Calculated properties

TaNbVN3 in Amm2 / PBEsol+DMFT / largest lasting moment of a d shell in the paramagnet: 0.072 μB / largest instantaneous moment of a d shell: 1.673 μB / mass enhancement of the quasiparticles: 1.158
LaYNi2 in Pm / PBEsol+DMFT / largest lasting moment of a d shell in the paramagnet: 0.037 μB / largest instantaneous moment of a d shell: 1.002 μB / mass enhancement of the quasiparticles: 1.125
ZrPd2Au in I4/mmm / PBEsol+DMFT / largest lasting moment of a d shell in the paramagnet: 0.009 μB / largest instantaneous moment of a d shell: 0.726 μB / mass enhancement of the quasiparticles: 1.006
Mn3Rh in Pm-3m / PBEsol+DMFT / largest lasting moment of a d shell in the paramagnet: 1.185 μB / largest instantaneous moment of a d shell: 2.383 μB / mass enhancement of the quasiparticles: 2.571
CrMo3Ru2 in R-3m, +1.2% biaxial strain in the (11-20) plane / PBEsol+DMFT / largest lasting moment of a d shell in the paramagnet: 0.262 μB / largest instantaneous moment of a d shell: 1.963 μB / mass enhancement of the quasiparticles: 1.222
BaTaNbF6 in P312 / PBEsol+DMFT / largest lasting moment of a d shell in the paramagnet: 0.059 μB / largest instantaneous moment of a d shell: 1.456 μB
Y2PdAg in P4/mmm / PBEsol+DMFT / largest lasting moment of a d shell in the paramagnet: 0.024 μB / largest instantaneous moment of a d shell: 0.755 μB / mass enhancement of the quasiparticles: 1.004
Cu2CrScO4 in P2/m, with the lattice vectors of Cu2CrGaO4 / PBEsol+DMFT / largest lasting moment of a d shell in the paramagnet: 2.906 μB / largest instantaneous moment of a d shell: 3.053 μB
Hf2VSSe5 in P3m1 / PBEsol+DMFT / largest lasting moment of a d shell in the paramagnet: 1.054 μB / largest instantaneous moment of a d shell: 2.013 μB / mass enhancement of the quasiparticles: 1.963
A15 Nb3Bi / PBEsol+DMFT / largest lasting moment of a d shell in the paramagnet: 0.007 μB / largest instantaneous moment of a d shell: 1.743 μB / mass enhancement of the quasiparticles: 1.113
YNiP in P6_3/mmc / PBEsol+DMFT / largest lasting moment of a d shell in the paramagnet: 0.034 μB / largest instantaneous moment of a d shell: 0.979 μB / mass enhancement of the quasiparticles: 1.077
CoAgTe4 in P2/m, at 1 GPa / PBEsol+DMFT / largest lasting moment of a d shell in the paramagnet: 0.108 μB / largest instantaneous moment of a d shell: 1.347 μB / mass enhancement of the quasiparticles: 1.110
VMoP2 in P-3m1 / PBEsol+DMFT / largest lasting moment of a d shell in the paramagnet: 0.170 μB / largest instantaneous moment of a d shell: 1.843 μB / mass enhancement of the quasiparticles: 1.212
Ti2Al in Immm / PBEsol+DMFT / largest lasting moment of a d shell in the paramagnet: 0.152 μB / largest instantaneous moment of a d shell: 1.663 μB / mass enhancement of the quasiparticles: 1.187
Re2CoSn3 in Cmmm / PBEsol+DMFT / largest lasting moment of a d shell in the paramagnet: 0.400 μB / largest instantaneous moment of a d shell: 1.423 μB / mass enhancement of the quasiparticles: 1.308
ordered Hf0.5Zr0.25Ti0.25N in Pmmm / PBEsol+DMFT / largest lasting moment of a d shell in the paramagnet: 0.147 μB / largest instantaneous moment of a d shell: 1.443 μB / mass enhancement of the quasiparticles: 1.111
Nb2WAl in Fm-3m / PBEsol+DMFT / largest lasting moment of a d shell in the paramagnet: 0.174 μB / largest instantaneous moment of a d shell: 1.749 μB / mass enhancement of the quasiparticles: 1.116
TiAg2Ga in P6_3/mmc / PBEsol+DMFT / largest lasting moment of a d shell in the paramagnet: 0.364 μB / largest instantaneous moment of a d shell: 1.744 μB / mass enhancement of the quasiparticles: 1.307
Heusler CrFe2Ga in Fm-3m / PBEsol+DMFT / largest lasting moment of a d shell in the paramagnet: 1.231 μB / largest instantaneous moment of a d shell: 2.318 μB / mass enhancement of the quasiparticles: 2.274
RhSn2 in I4/mcm, +1% isotropic strain within the (001) plane / PBEsol+DMFT / largest lasting moment of a d shell in the paramagnet: 0.029 μB / largest instantaneous moment of a d shell: 1.161 μB / mass enhancement of the quasiparticles: 1.062
Nb3As in Pm-3n / PBEsol+DMFT / largest lasting moment of a d shell in the paramagnet: 0.108 μB / largest instantaneous moment of a d shell: 1.723 μB / mass enhancement of the quasiparticles: 1.100
RuGa2Al6 in P-62m / PBEsol+DMFT / largest lasting moment of a d shell in the paramagnet: 0.054 μB / largest instantaneous moment of a d shell: 1.371 μB / mass enhancement of the quasiparticles: 1.026
NbPS in Immm / PBEsol+DMFT / largest lasting moment of a d shell in the paramagnet: 0.104 μB / largest instantaneous moment of a d shell: 1.660 μB / mass enhancement of the quasiparticles: 1.090
Cs2NaRhF6 in Fm-3m, +4.5% isotropic strain within the (001) plane / PBEsol+DMFT / largest lasting moment of a d shell in the paramagnet: 0.028 μB / largest instantaneous moment of a d shell: 0.788 μB
MnAu5 in P-62m, at 6 GPa / PBEsol+DMFT / largest lasting moment of a d shell in the paramagnet: 3.880 μB / largest instantaneous moment of a d shell: 3.962 μB
NbPt2 in I4/mmm / PBEsol+DMFT / largest lasting moment of a d shell in the paramagnet: 0.113 μB / largest instantaneous moment of a d shell: 1.685 μB / mass enhancement of the quasiparticles: 1.075
Fe4RuIrAl6 in I4/mmm / PBEsol+DMFT / largest lasting moment of a d shell in the paramagnet: 0.695 μB / largest instantaneous moment of a d shell: 1.775 μB / mass enhancement of the quasiparticles: 1.772
cuprous chromite in Cmcm / PBEsol+DMFT / largest lasting moment of a d shell in the paramagnet: 2.886 μB / largest instantaneous moment of a d shell: 3.037 μB
W2CrSe4Te2 in P3m1 / PBEsol+DMFT (remark: not the ground state) / largest lasting moment of a d shell in the paramagnet: 0.207 μB / largest instantaneous moment of a d shell: 2.125 μB
TaVCu6Zn4 in I4/mmm / PBEsol+DMFT / largest lasting moment of a d shell in the paramagnet: 0.560 μB / largest instantaneous moment of a d shell: 1.982 μB / mass enhancement of the quasiparticles: 1.192
TaNbSn in I4mm / PBEsol+DMFT / largest lasting moment of a d shell in the paramagnet: 0.068 μB / largest instantaneous moment of a d shell: 1.732 μB / mass enhancement of the quasiparticles: 1.055
HfTiInN in P-3m1 / PBEsol+DMFT / largest lasting moment of a d shell in the paramagnet: 0.130 μB / largest instantaneous moment of a d shell: 1.567 μB / mass enhancement of the quasiparticles: 1.151